DFT results

DFT-PBEsol run on Li7NbO6 (R3), V_{Li}^0 (site 2 of 3), 28-atom cell finished: net μ_spin per cell = 1 μ_B, largest single-site spin moment (m_max) = 0.275 μ_B
r²SCAN+D3(BJ)-ATM run on alpha-SrSiO3 (C2/c), Ag substituting for Sr (site 2 of 2), 1 in 6 finished: net μ_spin per cell = 1 μ_B, largest single-site spin moment (m_max) = 0.497 μ_B